r2SCAN+rVV10 run on lone Rh adatom at a square-microfaceted A step on Au(111) (remark: the adatom is metastable, as it's lower once it enters or rearranges the surface) finished: step-foot site energy referenced to the terrace = -1.079 eV
r2SCAN+rVV10 run on initially bare 4H-SiC(11-20) after adsorption of 3.7 I per nm², removal of one surface atom as SiI(g), cell area 1.07 nm² (remark: not checked against measurements; an upper bound) finished: E_rem, lowest value among the sites found, any ligands sourced from the surface = 8.71 eV
harmonic transition-state theory on r2SCAN+rVV10//rev-vdW-DF2 run on decomposition of adsorbed CHCCCHCO to adsorbed CHCCCH and adsorbed CO on the Rh(100) surface (remark: the same calculation in rev-vdW-DF2 missed its lab check on barriers) finished: log10(k_f/s⁻¹) at 200 °C = 7.0, log10(k_f/s⁻¹) at 300 °C = 8.2, log10(k_f/s⁻¹) at 400 °C = 9.1, log10 of the reverse rate constant in s⁻¹ at 300 °C, per site at unit coverages = -0.7
r2SCAN run on amorphous In-Ga-Zn oxide (In:Ga:Zn = 1:1:4), O atom (bonded to 1 Ga and 2 Zn at 1.81 to 1.95 Å), defect-free, quenched sample 5 (remark: such values missed their lab check; a learned potential made the glass) finished: ¹⁷O NMR quadrupolar coupling parameter C_Q = -4.33 MHz, quadrupole asymmetry parameter η = 0.74
optB88-vdW on rev-vdW-DF2 geometries run on clean Pt(111), ordered monolayer of the alkyne C8H6 (R-C≡CH → RCC* + ½ H2, R = phenyl) (remark: not checked against measurements; a small difference, which magnifies errors) finished: reaction energy per additional molecule as coverage goes from 3.75 to 4.28 nm⁻² (negative if favourable) = -0.9 eV
ωB97M-V//ωB97X-D3(BJ) run on gaseous GaCl(NMe2), name: chloro(dimethylamido)gallium (remark: the ion is at best metastable) finished: ΔE_relax (cation, neutral geometry → cation geometry) = -1.26 eV
RPBE run on h-BN (P63/mmc), Al on B's site next to N on B's site, at the measured lattice, charge +2, C1 symmetry, atom: the defect's N, with 3 N as neighbours finished: highest local vibrational mode (LVM) frequency with only this atom allowed to move = 1149 cm⁻¹
rev-vdW-DF2 run on α-cristobalite SiO2(101) with 4.9 single silanols per nm², band of the antisymmetric Si-C stretch of CH3 bonded to Si (mixed with the rock of CH3 bonded to Si; skeletal bend at Si bonded to two C, N and O; one mode per cell) at the reacting site after the step O-H* + SiMe3(NC4H8) → O-SiMe2(NC4H8)* + CH4, 1.6 nm² cell (remark: the product may have lower forms) finished: mean bond distance of the stretching bonds = 1.863 Å
PBEsol run on 3-atom Nb cluster on bare Ta-terminated θ-TaN(0001), most stable structure located, not reacted with the substrate (remark: the same calculation in r2SCAN+rVV10 missed its lab check) finished: energy per atom to break the cluster up completely into isolated adatoms on the surface = 0.60 eV, energy required to detach a single atom from the cluster onto the bare surface as an isolated adatom = 0.66 eV, E/atom above the bulk metal = 0.50 eV
PBEsol on r2SCAN geometries run on Sb_Ta substitutional defect in amorphous Ir45Ta55, mean value over the sites sampled (remark: the same calculation in r2SCAN missed its lab check; a learned potential made the glass; only 2 sites gave a value; sites were chosen for an easy hop of the host's atom) finished: Q − Q_self for the vacancy hop, with Ta as the self-diffusing atom (barrier difference less binding) = -0.87 eV
HSE06 run on monoclinic ZrO2 (P21/c), Hf on Zr's site next to Ta on Zr's site, charge 0, spin 1/2, about C1 symmetry, nucleus: O with 1 Ta at 2.01 Å and 2 Zr at 2.10 to 2.16 Å, 2.01 Å from the atom with the most spin finished: ¹⁷O Fermi contact term = 4.62 MHz, axial component of the ¹⁷O hyperfine tensor, (A∥ − A_iso)/2 = -2.70 MHz, ¹⁷O quadrupolar coupling constant C_Q = -1.52 MHz, η = 0.79, Voronoi atomic spin population ρ = 0.026 electrons, N_s↑ − N_s↓ in the atom's PAW sphere = -0.001 electrons
r2SCAN+rVV10 run on clean Mo(110), band of the B-Cl stretch of Cl bonded to B and two Mo (mixed with the Mo-B stretch of B bonded to two Cl and three Mo; B-Cl stretch of Cl bonded to B and Mo; one mode per cell) at the reacting site after the step BCl3 → BCl2* + Cl*, simulation cell of 1.1 nm² (remark: not checked against measurements; the product may have lower forms) finished: surface-normal component of the infrared intensity per cell = 0.3 km/mol
r2SCAN ΔSCF run on amorphous In-Ga-Zn oxide (In:Ga:Zn = 1:4:1), Zn atom (neighbours O at 1.91, 2.23 and 2.26 Å; H at 1.73 Å; nearest metal Ga at 2.91 Å; 1.73 Å from the defect) at an O vacancy holding two H (charge 0; as two H on metals; the missing O was bonded to 1 In, 1 Ga and 1 Zn; nearest metals Zn at 2.1 Å, Ga at 2.2 Å, In at 2.6 Å, Ga at 2.8 Å and Zn at 3.1 Å) (remark: not checked against measurements; a learned potential made the glass) finished: Zn 2p core-level binding energy shift relative to the Zn average in the defect-free film = 0.51 eV
r2SCAN molecular dynamics run on surface of amorphous HfO2, initially bare, with 5.0 HBr per nm² added, recoil ejection of H2O from the surface, single trajectory, recoil energy 4.162 eV, whole H2O group kicked along the outward surface normal, 1 O–Hf bond to the surface, group's O atom 3.60 Å below the topmost atom, 1.19 nm² cell, 0 K (remark: may be off, as the trajectory didn't conserve energy well; a learned potential made the glass) finished: kinetic energy of H2O along the surface normal at t = 8.03 fs = 3.69 eV, kinetic energy of H2O along the surface normal at t = 17.26 fs = 2.38 eV, kinetic energy of H2O along the surface normal at t = 28.34 fs = 1.19 eV, kinetic energy of H2O along the surface normal at t = 46.98 fs = 0.22 eV, kinetic energy of H2O along the surface normal at t = 93.32 fs = 0.28 eV, kinetic energy of H2O along the surface normal at t = 120.32 fs = 0.34 eV
harmonic transition-state theory on rev-vdW-DF2 run on splitting of surface-bound Si2H6 into adsorbed SiH3SiH2 and one hydrogen adatom on the silicon-terminated (110) face of Mo3Si precovered with 17.7 fluorine atoms per square nanometer, A = 1.35 nm² (remark: this method missed its lab check on clean surfaces' barriers; the surface itself rearranges; the layer rearranges into a higher form than its reference, and a lower one may exist) finished: log₁₀ of the reaction probability per gas-surface collision at 300 °C, without blocking by the layer = -24.8
r2SCAN ΔSCF run on amorphous phase of In-Ga-Zn-O with 1:2:1 cation stoichiometry, Ga atom (with a share of the trapped electrons; neighbours O at 1.85, 1.90 and 1.93 Å; nearest metal Ga at 2.48 Å; 1.8 Å from the defect) at an O vacancy (charge 0; the missing O was bonded to 1 In and 2 Ga; nearest metals Ga at 1.5 Å, Ga at 1.8 Å, In at 2.9 Å, In at 2.9 Å and Zn at 3.2 Å) (remark: not checked against measurements; a learned potential made the glass) finished: Ga 2p core-level binding energy shift relative to the Ga average in the defect-free film = -0.45 eV
PBEsol run on polar orthorhombic (Pca21) Hf0.5Zr0.5O2 with La on 12.5% of the cation sites and F on 6.25% of the anion sites, stress-free, one quasi-random Hf14Zr14La4O60F4 cell (remark: not checked against measurements) finished: ⟨ε_∞⟩ = 5.10
HISS run on O on N's site with added H near the interface of Si3N4 on the polar faces of GaN, 1.4 Å into the GaN from interface 1, the Ga face, (0001), of GaN against Si3N4 (remark: one site in one model; one charge is only metastable; includes a wider rearrangement of the stack; its depth differs with its charge; the same calculation in HSE06 missed its lab check) finished: E(+2/+1) − E_V, with E_V of GaN = 4.99 eV
r2SCAN run on a-InGaZnO4 obtained at a quenching rate of 3 K ps⁻¹, H on metal at an O vacancy holding one H (charge +1) (remark: such values missed their lab check, which had only other elements; a learned potential made the glass; some sites include a lasting rearrangement of the glass) finished: ⟨abs(C_Q)⟩ of ²H over 7 sites bonded to 1 In and 1 Zn = 0.051 MHz
PBEsol on HSE06 geometries run on silicon-I, F-S pair (F_i–S_Si), charge 0, spin 1/2, about Cs symmetry, nucleus: Si with 4 Si at 2.36 to 2.37 Å, 5.88 Å from the atom with the most spin, mean of 2 alike (remark: probably depends on the cell's size; sensitive to the k-mesh; the isotropic part lacks core polarization) finished: isotropic part of the ²⁹Si hyperfine tensor = -21.4 MHz, anisotropic ²⁹Si hyperfine constant b (A∥ = a + 2b) = -0.25 MHz
HSE06 ΔSCF on r2SCAN geometries run on amorphous In-Zn oxide (In:Zn = 1:1), Zn atom (neighbours O at 1.93, 1.97 and 2.00 Å; H at 1.68 Å; nearest metal Zn at 2.77 Å; 1.68 Å from the defect) at an O vacancy holding one H (charge +1; as H on metal; the missing O was bonded to 1 In and 2 Zn; nearest metals Zn at 1.7 Å, Zn at 1.9 Å, In at 2.2 Å, Zn at 3.3 Å and Zn at 3.5 Å) (remark: not checked against measurements; a learned potential made the glass; without the cell's charged background, about 0.2 eV higher per unit of positive charge) finished: Zn 2p core-level binding energy shift relative to the Zn average in the defect-free film = 1.05 eV
HSE06 ΔSCF on r2SCAN+rVV10 geometries run on bare (111) face of Cu2O, O atom (bonded to H and C, and to Cu of the surface; donating an H bond to O) of intact adsorbed EtOH, coverage = 0.81/nm2 (remark: its lab check passed, but had no case like this; another termination may be more stable; the surface is metastable, as it has a lower form; includes a rearrangement of the slab) finished: O 1s binding energy (referenced to the vacuum level of the adsorbate-free surface, calibrated to one measured line) = 538.72 eV, ΔBE(O 1s) vs. the substrate peak = 3.05 eV
r2SCAN run on amorphous phase of In-Ga-Zn-O with 3:1:1 cation stoichiometry, 11 O atoms (those within 4 Å of the defect) at an O vacancy (charge +2; the missing O was bonded to 2 In and 2 Zn; nearest metals Zn at 2.1 Å, In at 2.2 Å, In at 2.4 Å, Zn at 3.1 Å and In at 3.8 Å) (remark: not checked against measurements; a learned potential made the glass; without the cell's charged background, about 0.2 eV higher per unit of positive charge) finished: average O 1s XPS binding-energy shift (initial-state approximation, referenced to the same atoms without the defect) = 0.18 eV
PBEsol run on (Be_Sr)_1 in wurtzite SrO, 16-f.u. cell, zero applied stress (remark: not checked against measurements; the wurtzite cell's phonons weren't tested) finished: E − E_RS = 135.4 meV per formula unit
LAK on r2SCAN geometries run on amorphous phase of In-Ga-Zn-O with 2:1:3 cation stoichiometry, O atom (bonded to 2 In and 1 Zn; 2.82 Å from the defect) at interstitial H (charge -1; as a hydroxyl; nearest metals Zn at 2.1 Å, Zn at 2.3 Å, Zn at 2.4 Å, In at 2.5 Å and In at 2.7 Å) (remark: such values missed their lab check; a learned potential made the glass; the structure isn't a minimum in HSE06; metals trap two of the electrons, and in HSE06 such forms are almost never as stable as charge +1; includes a lasting rearrangement of the glass) finished: ¹⁷O NMR quadrupolar coupling parameter C_Q = 3.12 MHz
r2SCAN on HSE06 geometries run on monoclinic gallia, Sn-Ca pair (Sn_Ga–Ca_Ga), charge +1, spin 1/2, on the Ga site with 6 O at a mean 2.00 Å and the Ga site with 6 O at a mean 2.00 Å, about C1 symmetry, nucleus: Ca with 6 O at 2.12 to 2.32 Å, part of the defect, 2.3 Å from the atom with the most spin (remark: the isotropic part lacks core polarization) finished: a_iso for calcium-43 = 2.56 MHz, anisotropic ⁴³Ca hyperfine constant b (A∥ = a + 2b) = -0.38 MHz
ωB97M-V/SMD//B3LYP-D4 run on Si(CH3)(NH2)2-NHSiH3 + NH4⁺/F⁻ (aqueous Si–N cleavage, SiCN cluster model), with 3 extra water molecules treated explicitly, 1 mol L⁻¹ preassembled etchant, via an associative pathway (remark: this method missed its lab check) finished: E_elec(RC) rel. to isolated reactants = -45.9 kJ mol⁻¹, electronic energy of TS1 (Si–F bond formation) relative to the isolated reactants = -26.8 kJ mol⁻¹, relative electronic energy of the first intermediate (adduct, separated reactants = 0) = -73.8 kJ mol⁻¹, electronic energy change from the isolated reactants to transition state 2 (2 transfers of hydrogen) = -14.1 kJ mol⁻¹, electronic energy change on forming the second intermediate (an adduct) from the isolated reactants = -20.2 kJ mol⁻¹, E_elec(TS3, H transfer) − ΣE_elec(isolated reactants) = -7.3 kJ mol⁻¹
HSE06 on r2SCAN geometries run on amorphous indium-gallium oxide (3:1 In:Ga), In atom (bonded to 6 O; 3.60 Å from the defect) at an O vacancy with one H 2.3 Å away (charge -1; as H on metal; the missing O was bonded to 4 In; the metals nearest to the vacant site are Ga at 1.6 Å, In at 2.2 Å, In at 2.3 Å, In at 2.6 Å and In at 3.7 Å) (remark: such values missed their lab check, which had only other elements; a learned potential made the glass; it may ionize in a larger cell; metals trap two of the electrons, and in HSE06 such forms are almost never as stable as charge +1) finished: nuclear quadrupole interaction constant C_Q(¹¹⁵In) = 217 MHz
binary-encounter-Bethe (BEB) theory on G0W0 levels//ωB97X-D3(BJ) run on gaseous LaMe3, name: trimethyllanthanum (remark: not checked against measurements) finished: Maxwellian electron-impact ionization rate coefficient at T_e = 2 eV = 1.3e-15 m³/s, Maxwellian electron-impact ionization rate coefficient at T_e = 3 eV = 7.6e-15 m³/s, Maxwellian electron-impact ionization rate coefficient at T_e = 5 eV = 3.7e-14 m³/s, Maxwellian electron-impact ionization rate coefficient at T_e = 10 eV = 1.6e-13 m³/s
r2SCAN+rVV10 run on BPSG with an atomic ratio B:P:Si = 3:2:14 (modeled as Si28B6P4O75), reaction Si-O + H2S → Si-SH + H-O of one molecule with one Si-O bond, attack on Si bonded to 4 O, cleaving one typical 1.62 Å bond to O that bridges 2 Si at 143° (remark: this method missed its lab check on reaction energies; the glass is a bond-switching model) finished: Δ_rG at 25 °C and gas partial pressures of 1 bar each = 2.22 eV, Δ_rG at 400 °C and gas partial pressures of 1 bar each = 2.83 eV, Δ_rG at 900 °C and gas partial pressures of 1 bar each = 3.60 eV
RPBE//rev-vdW-DF2 run on reaction Ru(CH2CHCH2)2(cod)* → Ru(CH2CHCH2)(CH2CHCH)(cod)* + H* on Ru(0001) precovered with 7.5 CO per nm², 1.59 nm² cell, cod: 1,5-cyclooctadiene (remark: the clean surface's value is doubtful) finished: TS energy shift, covered minus clean surface, gas-referenced = 1.72 eV
r2SCAN on HSE06 geometries run on wurtzite aluminum nitride, Ti-on-Al substitution (Ti_Al), charge -1, spin 1, about C3v symmetry, nucleus: Al with 4 N at 1.83 to 1.90 Å, 3.15 Å from the atom with the most spin, mean of 6 alike finished: aluminum-27 nuclear quadrupole coupling eQV_zz/h = -4.08 MHz, Voronoi atomic spin population ρ = 0.010 electrons